First-principles data

At the OFR2 level, Pb2La2ZnW2O12 in R-3 shows a harmonic average of the effective mass of holes over crystal directions of 1.427 m0. At the r2SCAN meta-GGA level, Y2CoCrO6 in R-3 (on the lattice of La2CoCrO6) shows a total magnetic moment per atom of 0.56 μB per atom.